With r²SCAN, we obtain for a Ga atom (with a share of the trapped electrons; neighbours O at 1.87, 1.91 and 1.91 Å; nearest metal Ga at 2.52 Å; 2.47 Å from the defect) at interstitial H (charge -1; as a hydroxyl; nearest metals Zn at 2.3 Å, Ga at 2.5 Å, Ga at 3.1 Å, Zn at 3.4 Å and Ga at 3.4 Å) in a-GaZnO (Ga:Zn = 2:1) (remark: not checked against measurements; a learned potential made the glass; metals trap two of the electrons; without the cell's charged background, about 0.2 eV higher per unit of positive charge; with the core hole its sign may differ) an initial-state Ga 1s binding energy relative to the average for gallium in the defect-free film of -0.27 eV and a ΔE$_{B}$(Ga 1s, initial state) with respect to the same site in the defect-free cell of -0.05 eV.

Calculations on an F atom (in C2F3O2; bonded to C, and to Y of the surface) of the adsorbed product of the step OH* + CF3COOH → O2CCF3* + H2O on hydroxylated cubic bixbyite Y$_{2}$O$_{3}$(111) (3.1 bridging OH/nm²) (coverage = 0.52/nm2) with HSE06 ΔSCF on r2SCAN+rVV10 geometries (remark: its lab check passed, but had no case like this; the product may have lower forms) yield a F 1s BE (vs. E$_{vac}$ of the adsorbate-free surface, one-point calibration to experiment) of 693.05 eV.

Calculations on a gain peak (mostly the umbrella of CH3 bonded to Si) in the infrared difference spectrum (after less before, reacting groups only, field normal to the surface, 20 cm-1 line width) of the step Hf-O-H* + SiMe3(NMe2) → Hf-O-SiMe3* + HNMe2 (earlier: HfCl4 binds at O-H and loses Cl as HCl, then H2O replaces the grafted group's Cl with OH, releasing HCl (three times)) on alpha-cristobalite SiO$_{2}$ (101) surface carrying 4.9 × 10¹⁴ single silanols/cm² (simulation cell of 1.6 nm²) with r2SCAN+rVV10 (remark: not checked against measurements; the product may have lower forms) yield an IR intensity gain per cell, expressed as a single line of equal peak height of 45 km/mol.

With PBEsol on r2SCAN geometries, we obtain for the recoil ejection of Si from the surface of C–H-terminated 4H-SiC(000-1) (one H on each outermost C) (silicon at a depth of 1.70 Å from the slab's highest atom, attached through 4 Si–C bonds, recoiling perpendicularly outward, 0 K, 0.98 nm² cell) (remark: not checked against measurements) an energy required to fully detach neutral Si without re-optimisation of any atomic positions of 13.98 eV.

Calculations on one excess Y atom in hydrogenated a-Si with 10% H (lowest-energy site per supercell, averaged over supercells) with r2SCAN+rVV10 on r2SCAN geometries (remark: not checked against measurements; a learned potential made the glass; charge or spin leaves the guest in some cells; inside a band) yield a (2+/3+) level relative to the valence band maximum of -0.10 eV.

Calculations on an In atom (bonded to 5 O; to 6 O without the defect; 2.30 Å from the defect) at an O vacancy (charge +2; the missing O was bonded to 3 In and 1 Ga; nearest metals In at 2.3 Å, In at 2.3 Å, Ga at 2.5 Å, In at 2.9 Å and Ga at 3.6 Å) in a-InGaO (In:Ga = 1:2) with LAK on r2SCAN geometries (remark: such values missed their lab check, which had only other elements; a learned potential made the glass; includes a lasting rearrangement of the glass) yield a ¹¹⁵In quadrupolar coupling constant C_Q of 380 MHz.

With rev-vdW-DF2//r2SCAN+rVV10, we obtain for the etch step (*C)2(*CH)CH + Br(g) → (*C)2(*CH)C• + HBr(g) (Br• taking H) on diamond(100)-(2×1), with one H on each dimer atom (1.01 nm² cell) (remark: not checked against measurements; without the halogen atom's spin-orbit coupling) a reaction energy ΔE = E(separated products) − E(separated reactants) of 0.63 eV.

Calculations on a single Mg adatom on monolayer 1T-SnS2 with HSE06//r2SCAN+rVV10 (remark: the same calculation in r2SCAN+rVV10 missed its lab check on barriers) yield a lowest-barrier direction's hop activation energy of 0.775 eV.